Calculations on the reaction O-[C3H9Si]* + MoCl5 → O-MoCl4* + [C3H9Si]Cl at a full inhibitor layer of (dimethylamino)trimethylsilane (bound by SiMe3(NMe2) + H* → SiC3H9* + C2H7N; 2.5 per nm²) on amorphous Si2N2O substrate exposing 1.7 NH2, 3.4 OH and 3.4 NH sites per square nanometer (1.18 nm² supercell) with HSE06-D3(BJ)//r2SCAN+rVV10 (remark: not checked against measurements; from a constrained structure, not a true saddle; its edge-sharing tetrahedra may be unusually reactive; one patch of a glass that a learned potential made; the slab has a lower form) yield an ETS relative to the separated reactants of 1.26 eV.

Calculations on the gas-phase reaction GaHCl2 → GaHCl + Cl with ωB97M(2)//PBE0-D3(BJ) (remark: not checked against measurements) yield a bond dissociation enthalpy, ΔH_298 of 424.3 kJ mol⁻¹.

With DLPNO-CCSD(T)/CBS//B3LYP-D4 plus ωB97M-V/SMD solvation with no outer waters, we obtain for [Zr(OH)4(H2O)2](aq) + C2H6O2 ⇌ [Zr(C2H5O2)(OH)3(H2O)](aq) + 2 H2O (ligand, in any protonation state: ethylene glycol) (remark: not checked against measurements, and ωB97M-V/SMD's mean absolute error on binding constants is 8.1 log units) a log_10 K (25 °C) of 1.8.

With r2SCAN+rVV10, we obtain for the reaction Hf* + 4 F* + CH3COOH(g) → Hf vacancy + HfF3(CH3COO)(g) + HF(g) at a top Hf atom (originally bonded to 6 F) on (100) facet of HfF4 (1.52 nm² surface cell) (remark: this method missed its lab check on which materials etch) an overall reaction energy per atom removed of 3.70 eV.